First-principles data

1. reaction of HCl(aq) with the low-k SiOCH model cluster Si(CH3)3-OSiH3 that cleaves the Si–O bond, adduct-free direct pathway, 1 M etchant as a preformed complex, 3 added explicit waters: ωB97M-V/SMD//B3LYP-D4 (remark: this method missed its lab check) gas-phase electronic contribution to ΔG‡ at 25 °C -11.7 kJ mol⁻¹, solvation contribution to the Gibbs free energy of activation (implicit solvent, 25 °C) 46.7 kJ mol⁻¹, zero-point energy contribution to the Gibbs free energy of activation at 25 °C 4.8 kJ mol⁻¹, ΔH‡_thermal (25 °C, excl. ZPE) 4.7 kJ mol⁻¹, contribution of the entropy of activation to ΔG‡ at 25 °C (−TΔS‡) 42.6 kJ mol⁻¹
2. P42/nmc tetragonal HfO2 containing 3.12% indium and 3.12% tantalum on the metal sites, 0 GPa, Hf30InTaO64 quasirandom supercell, single configuration: r²SCAN+rVV10 (remark: not checked against measurements; the cell is held, and may deform if free) orientationally averaged ε_∞ 4.77
3. gas-phase dissociation Si(iPr)3⁻ → Si(iPr)2⁻ + iPr: ωB97M-V//ωB97X-D3(BJ) (remark: not checked against measurements) energy of dissociation at 0 K 2.79 eV
4. gaseous ZrBr, name: zirconium monobromide: r²SCAN-D4//ωB97X-D3(BJ) (remark: not checked against measurements; a ground state's spin is unsure) adiabatic ionization energy 6.62 eV, vertical electron affinity EA_v 0.90 eV, adiabatic EA 0.94 eV